- Cu2ZnSnS4 (space group I-4), +1.2% biaxial strain in the (001) plane: PET-OMAD-S (machine-learned potential) energy relative to the unstrained structure 1.266 meV per atom, average in-plane stress (tensile positive) 0.861 GPa
- LaSe2 (space group Immm, #71), +2.25% (010) biaxial strain, out-of-plane dimension fixed: optB88-vdW energy relative to the unstrained structure 8.678 meV per atom, average in-plane stress (tensile positive) 2.022 GPa
- Be4Te3Se (space group Amm2, #38), +1% equibiaxial strain in (010): AM05 energy relative to the unstrained structure 1.321 meV per atom, average in-plane stress (tensile positive) 0.986 GPa
- Zn3Ga2Se6 (space group R3, #146), +2% uniaxial deformation along [0001]: GGA-PBEsol energy relative to the unstrained structure 2.714 meV per atom, applied uniaxial stress (σ > 0 for tension) 1.854 GPa